We ran optB88-vdW on the (100) surface of RuCoSi2 [P21] (9.1 Å film) and found that its E_vac − E_F is 4.47 eV.
We ran GGA-PBEsol on the (010) surface of C54 TiSi2 [Fddd] (4.1 Å film) and found that its E_vac − E_F is 4.49 eV. When TiSi2 (Fddd) is measured, the work function is 3.95 eV.
When a slab model of the (10-10) surface of CuSn (about 11 Å thick) is calculated with GGA-PBEsol, the E_vac − E_F is 4.39 eV.
We ran GGA-PBE on the (111) body-centered cubic molybdenum surface (6.4 Å film) and found that its E_vac − E_F is 3.92 eV. Experimentally, it has a work function of 4.3 eV (single crystal, (111) face, thermionic emission).
When the (0001) SnInAu surface [#166] (15.3 Å film) is calculated with r²SCAN, the E_vac − E_F is 4.27 eV.
We ran optB88-vdW on the (100) surface of TiMoN [Imma] (4.1 Å film) and found that its E_vac − E_F is 3.63 eV.
When the (11-20) NiAs-type chromium(II) telluride surface (6.1 Å film) is calculated with HSE (remark: doubtful: this k-mesh is coarse for a metal), the E_vac − E_F is 4.46 eV.
We ran r²SCAN on the (11-20) CrAgTe2 surface [#160] (6.2 Å film) and found that its E_vac − E_F is 5.09 eV.
When the (100) Cu2Sb-type manganese aluminum germanide surface [#129] (7.7 Å film) is calculated with DFT-LDA, the E_vac − E_F is 4.58 eV.
When the (001) Pt2Mo-type Ni2V surface [#71] (3.8 Å film) is calculated with GGA-PBEsol, the E_vac − E_F is 5.06 eV.
We ran GGA-PBEsol on a slab model of the (100) surface of WGeSi (about 8 Å thick, with Ta for the outermost Ge) and found that its E_vac − E_F is 4.44 eV.
When the (11-20) surface of Pb2CGe [R3m] (6.1 Å film) is calculated with r2SCAN+SOC, the E_vac − E_F is 3.45 eV.
We ran r2SCAN+D3(BJ) on the (11-20) SnInAg surface [#156] (8.7 Å film) and found that its E_vac − E_F is 4.23 eV.
We ran DFT-LDA on a substitutional Sb impurity at the Te site (Sb(Te)) (3-fold site) in a sheet of GeBi2Te4 (1 in 16) (remark: doubtful) and found that its E_vac − E_F is 5.42 eV.
When the (11-20) Pd2ThH2 surface [#191] (9.2 Å film) is calculated with r²SCAN, the E_vac − E_F is 3.84 eV.
When a substitutional Cd impurity at the Ga site (Cd(Ga)) (next to 1 Ga and 3 Te) in a sheet of ordered GaTe0.5Se0.5 (25% Cd) is calculated with r²SCAN (remark: doubtful), the E_vac − E_F is 5.76 eV.